Calculated properties

| crystal | case | method | remark | result |
|---|---|---|---|---|
| a-SiC:H (42 at.% H, Si40C44H60) | reaction Si-H + HF → Si-F + H2 of one molecule with one Si-H bond, at one 1.49 Å bond picked as typical, with the attacked Si bonded to 2 H and 2 C, and the leaving H to 1 Si | r²SCAN+rVV10 | the glass is a bond-switching model | ZPE(pre-reaction complex) − ZPE(free molecule) − ZPE(empty glass) 0.06 eV; ZPE correction to the TS energy (relative to the gas-phase molecule and the empty glass) -0.02 eV; ZPE-corrected minus uncorrected reaction energy (relative to the free gas and the empty glass, by-product released to the gas phase) -0.14 eV |
| organosilicate glass (SiCOH) with two methyl groups to three Si (modelled as Si27C18O45H54) | reaction Si-CH3 + H2 → Si-H + CH4 of one molecule with one Si-CH3 bond, at one 1.84 Å bond picked for a low product, with the attacked Si bonded to 3 O and 1 C, and the leaving C to 3 H and 1 Si at angles of 107°, 112° and 113° to the bond | r²SCAN+rVV10 | the glass is a bond-switching model | ZPE(pre-reaction complex) − ZPE(free molecule) − ZPE(empty glass) 0.06 eV; ZPE-corrected minus uncorrected reaction energy (relative to the free gas and the empty glass, by-product released to the gas phase) 0.16 eV |
| amorphous Si36N22C28H54 (SiCN:H, [H] = 39 at.%) | reaction Si-CH3 + HBr → Si-Br + CH4 of one molecule with one Si-CH3 bond, at one 1.87 Å bond picked for a low transition state, with the attacked Si bonded to 1 N and 3 C, and the leaving C to 3 H and 1 Si at angles of 111°, 111° and 112° to the bond | r²SCAN+rVV10 | the glass is a bond-switching model | ZPE(pre-reaction complex) − ZPE(free molecule) − ZPE(empty glass) 0.05 eV; ZPE-corrected minus uncorrected reaction energy (relative to the free gas and the empty glass, by-product released to the gas phase) 0.09 eV |